Computed values

single K atom on freestanding 1H-MoSe2 monolayer with two adjacent Se column vacancies (four Se atoms missing)
functional: RPBE on r2SCAN+rVV10 geometries
remark: the same calculation in r2SCAN+rVV10 missed its lab check
E_b at the lowest-energy site, relative to the free atom (positive = bound): 2.25 eV
transition-state energy for penetration relative to the free atom: -0.06 eV
energy change from an adatom on the pristine sheet to the most stable site: -1.38 eV
transition-state energy for passing through the sheet, relative to an adatom on the pristine sheet: 0.81 eV

HfO2, o-phase, Pbca, antipolar, epitaxially strained to the (111) plane of the polar phase at +1% biaxial strain, in its own lowest-energy orientation
functional: HSE06 on r2SCAN+rVV10 geometries
remark: not checked against measurements
computed E_gap: 5.97 eV

α-Ga2O3 (R-3c), C on O's site
functional: G0W0 from r2SCAN + r2SCAN relaxation energies
remark: an unsure finite-size correction; the host's gap may be too narrow; not converged with the cell's size; not checked against measurements
transition level (+2/+4) above E_v: 2.82 eV

Cu (111), bare, HfCl4 adsorbed on a full inhibitor layer of iodoethane (bound by EtI → C2H5* + I*; 2.7 per nm²), 1.48 nm² surface unit cell
functional: r2SCAN+rVV10
remark: the inhibitors move aside, over an unknown barrier
nearest-neighbor distance from the molecule's Cl to surface Cu: 2.49 angstrom
shortest distance from the molecule's Hf to an inhibitor's I: 3.14 angstrom
elevation of the precursor's Hf above the highest non-hydrogen atom of the undisturbed layer: 1.4 angstrom
net charge of the adsorbed molecule by Bader charge analysis: -0.14 e

diamond cubic Si (Fd-3m), interstitial B
functional: HSE06
distance between B and its nearest neighbor Si in the -1 charge state: 1.94 angstrom

cleavage of the Si–C bond in Si(OH)F2-CH3, a molecular model of low-k organosilicate glass, by aqueous HF, microsolvated by 3 extra waters, 1 mol/L etchant, associative route
functional: ωB97M-V/SMD//B3LYP-D4
remark: this method missed its lab check
electronic energy ΔE of the prereaction complex referenced to the free reactants: -26.7 kJ/mol
electronic energy of the first saddle point (Si–F bond making with 2 H transfers) relative to the separated-reactant asymptote: 11.5 kJ/mol
E_el(adduct intermediate) − E_el(separated reactants): -32.7 kJ/mol
TS2 electronic energy referenced to the free reactants (Si-C bond-breaking step involving 2 H transfers): 93.8 kJ/mol
ΔE_el(separated reactants → product complex): -115.8 kJ/mol

amorphous In-Ga-Zn oxide (In:Ga:Zn = 1:2:1), O atom (bonded to 1 In, 1 Ga and 2 Zn; 3.71 Å from the defect) at an O vacancy (charge 0; the missing O was bonded to 1 In and 2 Ga; nearest metals Ga at 1.4 Å, In at 1.7 Å, Ga at 2.9 Å, Zn at 3.3 Å and Ga at 3.4 Å)
functional: r2SCAN
remark: such values missed their lab check; a learned potential made the glass
¹⁷O QCC (C_Q): -3.25 MHz
quadrupolar asymmetry: 0.66

unsupported (110) nanosheet comprising 12 cationic layers of orthorhombic Pca21-Hf0.5Zr0.5O2, adsorbate-free, polar along c, Hf and Zr ordered in alternate layers
functional: LDA on r2SCAN+rVV10 geometries
remark: not checked against measurements
E_surf (mean of both faces): 1.79 J/m²
ΔE_tot w.r.t. the bulk P21/c phase: 386.0 meV per cation
relative energy of the parent bulk polymorph, referenced to bulk monoclinic P21/c: 43.9 meV per cation
absolute vacuum-level difference between the two surfaces: 0.01 eV

amorphous SiBCN with 8 at.% H (Si28B24N54C8H10 model), reaction B-N + HF → B-F + H-N of one molecule with one B-N bond, one typical bond, r(B–N) = 1.46 Å, CN(attacked B) = 3 N, CN(leaving N) = 1 B + 2 Si, θ at N = 81°, 83° relative to the bond
functional: PBE0-D3(BJ) on r2SCAN+rVV10 geometries
remark: the same calculation in r2SCAN+rVV10 missed its lab check on reaction energies; the glass is a bond-switching model; other bonds change too; this glass's gap and easiest reactions may be those of defects
ΔE_rxn (vs. free molecule + empty glass, negative = favourable): -1.20 eV

N/F-substituted SrTiO3 in the perovskite structure (1 O-site N and 1 O-site F per 4 f.u.), lowest-energy configuration found, zero stress, space group Pm
functional: HSE06 on r2SCAN+rVV10 geometries
remark: not checked against measurements; functionals give different space groups
computed E_gap: 2.91 eV

Co (0001), bare, MoOF4 adsorbed, 0.84 nm² surface unit cell
functional: r2SCAN+rVV10
remark: the adsorbed molecule has a nearly broken bond
nearest-neighbor distance from the molecule's Mo to surface Co: 2.36 angstrom
nearest-neighbor distance from the molecule's O to surface Co: 1.94 angstrom
nearest-neighbor distance from the molecule's F to surface Co: 2.03 angstrom
maximum adsorption-induced Mo–O bond stretching in the molecule: 23 %
net charge of the adsorbed molecule by Bader charge analysis: -1.52 e

a single W adatom on Al(111)
functional: transition-state theory on r2SCAN+rVV10
remark: this method missed its lab check on barriers; the search for paths was incomplete; a lower route may have been missed; functionals disagree on its spin; the prefactor is assumed, and may be tenfold off
atomic exchange rate per path, adatom with surface atom, at 25 °C: 9.8e+08 s⁻¹
atomic exchange rate per path, adatom with surface atom, at 100 °C: 7.1e+09 s⁻¹
atomic exchange rate per path, adatom with surface atom, at 250 °C: 7.4e+10 s⁻¹
atomic exchange rate per path, adatom with surface atom, at 400 °C: 2.9e+11 s⁻¹

wurtzite AlN alloyed with La at 33.3% of the cation sites, (0001)-oriented film at -2% epitaxial strain, biaxial, one Al32La16N48 special quasirandom structure, uniform switching through the hexagonal layered (h-BN-type) phase
functional: LDA
remark: not checked against measurements; the saddle didn't fully converge
ferroelectric switching barrier: 335.9 meV per formula unit

tantalum nitride (P-6m2), (11-22) cleavage, WC-type, cleaved between atomic planes spaced 1.03 Å apart, both surfaces Ta/N-terminated
functional: r2SCAN
rigid decohesion energy at an opening of 1.05 Å: 5.002 J/m²
rigid decohesion energy at an opening of 1.4 Å: 6.040 J/m²
rigid decohesion energy at an opening of 1.9 Å: 6.708 J/m²
rigid decohesion energy at an opening of 2.6 Å: 7.111 J/m²
rigid decohesion energy at an opening of 3.6 Å: 7.381 J/m²
ideal work of separation (rigid, fully separated): 7.530 J/m²

the gas-phase silylation MoOF4 + Si2H6 → MoO(SiH3)F3 + SiH3F
functional: r2SCAN-D4 on a saddle from the learned potential OrbMol-v2
remark: not checked against measurements; DFT didn't confirm this saddle
singlet transition-state energy without ZPE relative to the free reactants: 113.3 kJ/mol

interstitial hydrogen in amorphous indium gallium zinc oxide (In:Ga:Zn = 4:2:3), avg. over sites
functional: HSE06
remark: a learned potential made the glass; not checked against measurements; the RPA puts such levels lower in energy
+1/-1 charge-state transition level measured downward from the CBM (non-hydride configurations excluded at -1): -1.02 eV

tetragonal strontium titanate, strontium vacancy, charge -2, atom: O with 2 Ti at 1.91 to 1.95 Å and 3 Sr at 2.61 to 2.78 Å, 2.9 Å from the defect
functional: PBEsol ΔSCF on r2SCAN geometries
remark: such values missed their lab check
O 1s XPS chemical shift vs. the equivalent site in the defect-free crystal: 0.08 eV
O 1s BE shift referenced to the mean over O sites in the pristine host: 0.08 eV

β-ZrF4(-111), reaction ZrCl3* + F* → Zr vacancy + ZrFCl3(g) at a top Zr atom (originally bonded to 6 F), 1.80 nm² cell
functional: rev-vdW-DF2//r2SCAN+rVV10
remark: not checked against measurements; a state may be metastable
energy change on desorption of the etch product: 1.42 eV

an extra Y atom in amorphous Si4O5N2, charge +2, Fermi level at mid-gap, mean over cells' lowest sites
functional: PBEsol on r2SCAN geometries
remark: not checked against measurements; a learned potential made the glass
solution energy referenced to bulk Y: -0.21 eV
E_sol (ref. free Y atom): -4.83 eV

amorphous SiOCN with 11 at.% H (Si40O40N18C10H14 model), reaction Si-O + H2 → Si-H + H-O of one molecule with one Si-O bond, at the TS geometry for scission of a representative 1.62 Å bond in a 120° Si–O–Si linkage, attacked Si attached to 3 O and 1 N, leaving-group O to 2 Si
functional: r2SCAN+rVV10
remark: the glass is a bond-switching model; the attacked bond doesn't fully break
Bader charge on Si at the site of attack: 3.18 e
q_Bader(leaving O): -1.56 e
Bader charge q of the attacking H from the incoming molecule: -0.61 e
atoms-in-molecules (AIM) net charge of the transferred hydrogen: 0.58 e

Ru on Zr's site in amorphous ZrB2, mean over sites
functional: r2SCAN
remark: a learned potential made the glass
Bader charge of Ru: -0.17 e
V_B(Ru): 16.8 Å^3
Ru magnetic moment: 0.0 μ_B
nearest-neighbour distance from Ru: 2.21 angstrom

product complex for the gas-phase ligand-exchange reaction Nb(CH3O)5 + SiH2Cl2 → Nb(CH3O)4Cl + SiH2ClOCH3, spin singlet
functional: PBE0-D3(BJ)//ωB97X-D3(BJ)
remark: not checked against measurements
enthalpy relative to the separated reactants at 298 K: -113.1 kJ/mol

Ru (0001), bare, reaction [C4H8O3P]H* + RuO4 → [C4H8O3P]ORuO2(OH)* at a full inhibitor layer of butylphosphonic acid (bound by BuPO3H2 → PC4H10O3* + ½ H2; 5.7 per nm²), 1.57 nm² supercell, gas pressure 10 Pa
functional: transition-state theory on rev-vdW-DF2//r2SCAN+rVV10
remark: not checked against measurements; each molecule is taken to wait as the bound ion; the reference layer relaxed to a lower form; with estimated vibrations
common logarithm of the rate coefficient for the reverse process (per second) at 250 °C: -3.5
log10 of the reactive sticking probability at 250 °C: -8.4

α-cristobalite SiO2(101) surface with a coverage of 4.9 Cl/nm², etch step (*O)3SiCl + HF(g) + H2O(g) → (*O)3SiF + HCl(g) + H2O(g) (HF replacing Cl, with H2O as the proton's relay), 1.63 nm² supercell
functional: r2SCAN+rVV10
highest occupied orbital energy ε_HOMO of the slab relative to E_vac (post-step, any volatile product removed): -8.61 eV
E_LUMO of the reacted slab (E_vac = 0, any gas product removed): -1.82 eV
shift in the out-of-plane dipole per cell relative to the pre-step surface (positive toward vacuum, after reaction and loss of any volatile product): -0.04 e Å

dangling bond of Si3≡Si• type near the Si(001)/SiO2 interface, 0.7 Å into the Si from interface 2, total charge 0, reaction: Si• + H2 → Si-H + H
functional: LC-ωPBE
remark: one path at one site in one model; the released atom ends up bonded, not free; an end point may not be fully relaxed; the path dips below its end; the same calculation in HSE06 missed its lab check
FS energy referenced to the separated reactants, neutral dangling bond and gas-phase H2: 0.20 eV

boron nitride (F-43m), nitrogen-site oxygen, total magnetic moment 1 μB for q = 0 and 0 μB for q = -1
functional: r2SCAN
remark: one charge is never the lowest (negative U); such values missed their lab check
E_rel (q = 0, from the q = -1 geometry): 2.02 eV
dimensionless Huang–Rhys coupling constant S for the defect relaxing in charge state 0 from its charge -1 geometry: 21
effective harmonic phonon energy of the q = 0 potential energy curve in the 0/-1 configuration coordinate diagram: 95 meV
E_rel (q = -1, from the q = 0 geometry): 0.77 eV
dimensionless Huang–Rhys coupling constant S for the defect relaxing in charge state -1 from its charge 0 geometry: 7.3
effective harmonic phonon energy of the q = -1 potential energy curve in the 0/-1 configuration coordinate diagram: 97 meV

antiparallel bilayer of GaSe-type AlTe on InSe with its upper layer shifted 1/6 of the cell's long diagonal from AbbA AccA stacking, sites lettered from the bottom, anions in capitals, strained to a common lattice, AbbA BaaB is at 1/3
functional: r2SCAN+rVV10
remark: not checked against measurements
energy relative to AbbA BaaB stacking: 50.19 meV per unit cell
interlayer spacing d (between the facing atomic planes): 3.777 angstrom
potential step (top vacuum minus bottom vacuum): 80.6 mV

elementary step MoO(OH)Cl2* + * → MoO2Cl2* + H* on Mo(321)
functional: rev-vdW-DF2
stretched O-H bond length in the TS geometry (bond breaking): 1.29 angstrom
magnitude of the imaginary frequency at the transition state in the rigid-slab approximation: 1393 1/cm
net adsorbate charge at the transition state from Bader analysis: -2.16 e
zero-point energy correction to the forward activation energy: -0.18 eV

a-TiO2 (4.1 OH/nm²), HfCl4 adsorbed on a full inhibitor layer of butylphosphonic acid (bound by BuPO3H2 + OH* → PC4H10O3* + H2O; 3.4 per nm²), less one molecule per cell,, 1.46 nm² supercell, gas pressure 10 Pa
functional: transition-state theory on rev-vdW-DF2//r2SCAN+rVV10
remark: not checked against measurements; a better pose may have been missed; one patch of a glass that a learned potential made; the reference layer relaxed to a lower form; with estimated vibrations
log10 θ_eq of the intact molecule at 250 °C, neglecting reactions: -1.9

H* on clean α-Al2O3(1-102), adsorbate density 0.82 nm^-2
functional: HSE06-D3//r2SCAN+rVV10
remark: not checked against measurements
ΔE_ads (negative means binding): -0.69 eV
adsorption energy with respect to 1/2 H2(g): 1.58 eV

the gas-phase reaction CH3N(CH3)CHO → CH3N(CH3)CO + H
functional: a collision-limit estimate on PBE0-D3(BJ) with Lindemann falloff
remark: not checked against measurements
upper-limit log10 k (k in s⁻¹) at 300 °C with 100 Pa of N2 as bath gas: -17.8

gaseous MoCp2F⁻, singlet, anion of: bis(cyclopentadienyl)fluoromolybdenum
functional: ωB97X-D3(BJ)
Mo Hirshfeld charge: 0.39 e
net Hirshfeld charge per cyclopentadienyl (Cp) ligand: -0.50 e
F Hirshfeld charge: -0.40 e